crystal  case  theory  remark  mean Bader charge of the cations in cation layer 1 from the face the polarization points toward [e]  mean Bader charge of the cations in cation layer 2 from the face the polarization points toward [e]  mean Bader charge of the cations in cation layer 3 from the face the polarization points toward [e]  mean Bader charge of the cations in cation layer 4 from the face the polarization points toward [e]  mean Bader charge of the cations in cation layer 5 from the face the polarization points toward [e]  mean Bader charge of the cations in cation layer 6 from the face the polarization points toward [e]
freestanding (101)-oriented Hf0.5Zr0.5O2 thin film 8 cation layers thick, cut from the ferroelectric orthorhombic Pca2_1 phase  clean slab, biaxial strain of -3%, polar axis along c, alternating Hf/Zr layers  r2SCAN+rVV10  not checked against measurements; it may have no barrier to the lower form; only metastable  2.57  2.64  2.64  2.66  2.67  2.67